Calculated properties

crystal  space group  theory  result
V5S9  C2  DFT (r2SCAN)  calculated density 3.63 g/cm³; E_hull (compound itself excluded from the hull) 30 meV atom⁻¹; crystal binding energy relative to isolated atoms 4.66 eV atom⁻¹; DOS at E_F 0.22 per eV per atom
MgZn2TeSe2  Cmc21, #36  r2SCAN+rVV10  enthalpy of formation -0.89 eV atom⁻¹